First-principles data

Ag2MnS4Sn (space group I-42m, #121) by r2SCAN meta-GGA → lattice constant a 5.614 angstrom, c 11.97 angstrom
BiSb3Se4Te2, sheet by DFT (PBEsol) → calculated max. energy gap near EF 0.818 eV, calculated ε(lowest unoccupied) − ε(highest occupied) 0.818 eV
RuAsSe (space group P21/c), (110) surface, 8.2 Å film by revTPSS → calculated energy band gap 0.21 eV
Mg3S2Se (space group Immm, #71) by HSE06 hybrid DFT → mean atomic volume 18.5 Å³ per atom
MgZn2WN4 (space group I-42m), (100) surface, 4.7 Å film by DFT (PBEsol) → valence band maximum below the vacuum level 5.43 eV
calcium silicofluoride (space group R-3, #148), neutral Si vacancy defect, 32 atoms per supercell by DD-r2SCANH → calculated ε(lowest unoccupied) − ε(highest occupied) 6.680 eV, net magnetic moment of the simulation cell (spin only) 4 μB, largest local magnetic moment (spin contribution) 0.675 μB
Sc3GaAlN5 (space group Imm2), (010) surface, 8.8 Å film by HSE06 hybrid DFT → average nearest-neighbor distance 2.114 angstrom, film thickness measured between the outermost atomic centers 6.691 angstrom, shortest interatomic distance d_min 2.059 angstrom
O4TiV (100) (space group Pmma, #51), d_slab = 7.6 Å by r2SCAN meta-GGA → DOS near EF (about ±0.2 eV) 0.152 states/eV per atom, electron spin polarization in an energy window around EF 99.99 %
MnPt2Se6, neutral Se-on-Pt antisite in a sheet, 27-atom cell by r2SCAN+rVV10 → net magnetic moment of the simulation cell (spin only) 9 μB, largest local magnetic moment (spin contribution) 3.370 μB
IrCo2 (space group P-6m2) by SevenNet-l3i5 (machine-learned potential) (remark: not the ground state) → ΔEf 0.05 eV atom⁻¹
stannite Cu2HgSe4Sn (space group I-42m, #121), Mo-on-Cu substitution, 1/8 substitution by r2SCAN meta-GGA → energy of substitution 2.21 eV
K3Nb2O9Zr (space group P-3m1, #164), neutral N at an interstitial site, pure-element reservoirs, 30-atom supercell by MACE-MPA-0 (machine-learned potential) → formation enthalpy 1.57 eV
Hf4N5Nb (space group I4/m, #87), neutral Hf vacancy defect, pure-element reservoirs, 30-atom supercell by r2SCAN+SOC (remark: doubtful: it includes the strain energy of another functional's geometry) → formation enthalpy 1.65 eV
S6SnTiZr, neutral Sn vacancy defect in a sheet, pure-element reservoirs, 36-atom supercell by r2SCAN meta-GGA → formation enthalpy 2.90 eV
CuGaHg2Te4 (space group I-4, #82), Zn-on-Cu substitution, 1/5 substitution by HSE06 hybrid DFT (remark: doubtful: it includes the strain energy of another functional's geometry) → energy of substitution 0.14 eV
LuFe4Al8 (space group I4/mmm), neutral C interstitial, 26-atom cell, from the pure elements by SevenNet-0 (machine-learned potential) → formation enthalpy 0.79 eV
HfPd2Pt, (100) film, film thickness ca. 10 Å, Miller indices {110} in the underlying tetragonal lattice, Cu substitution at the outermost Pd positions by r2SCAN meta-GGA → calculated energy band gap 0.00 eV
Ba2O6SeSr (110) (space group Fm-3m, #225), d_slab = 8.8 Å by mBEEF → electron affinity (EA) 3.05 eV
Ta2Mo2CN (space group P-3m1), (11-20) surface, 9.3 Å film by r2SCAN meta-GGA → γ_surf 2.82 J m-2
C3Hf4 (10-11) (space group R-3m, #166), d_slab = 5.6 Å by r2SCAN meta-GGA → average nearest-neighbor distance 2.132 angstrom, film thickness measured between the outermost atomic centers 4.963 angstrom, shortest interatomic distance d_min 2.034 angstrom
Ge2PdSr2 (space group C2/m, #12), neutral Ge vacancy defect (9-fold site), pure-element reservoirs, 30-atom supercell by PET-OMat-S (machine-learned potential) → formation enthalpy 1.35 eV
Ag4Au4Ga2Sb (space group C2/m, #12) by r2SCAN meta-GGA → highest Γ-point phonon frequency of the simulation cell 159.2 cm^-1
Cd4SeTe3 (space group Amm2, #38) by PET-OMAD-S (machine-learned potential) → mean atomic volume 32.7 Å³ per atom
niobium metal by HSE06 hybrid DFT → DOS near EF (about ±0.4 eV) 1.220 states/eV per atom
Hf2NiP (space group P21/m, #11) by MACE-MPA-0 (machine-learned potential) → mean atomic volume 16.1 Å³ per atom
1T-silicon ditelluride, Cl-on-Te substitution, 1/18 substitution by PET-OMat-S (machine-learned potential) (remark: doubtful: it includes the strain energy of another functional's geometry) → energy of substitution -1.41 eV
C3Nb3Zr (11-20) (space group R3m, #160), d_slab = 6.3 Å by HSE06 hybrid DFT (remark: doubtful: it includes the strain energy of another functional's geometry) → γ_surf 3.06 J m-2
N2SrTi, (100) film, thickness ≈ 10 Å, Hf substituted for the outermost Ti by r2SCAN meta-GGA → electron affinity (EA) 1.69 eV
Ta2WGe6 (space group C222), Ga substituting for Ge (next to 5 Ge, 2 Ta and 3 W), 1 in 24 by r2SCAN+rVV10 → energy of substitution -0.48 eV
MgSr2Zn (11-20) (space group R3m, #160), d_slab = 9.5 Å by HSE06 hybrid DFT → calculated energy band gap 0.00 eV
Al8IrRh5 (space group P2/m, #10) by DFT (PBEsol) → mean atomic volume 14.7 Å³ per atom
BaO6PdSb (space group P312, #149), neutral H at an interstitial site, pure-element reservoirs, 27-atom supercell by SevenNet-0 (machine-learned potential) → formation enthalpy -1.47 eV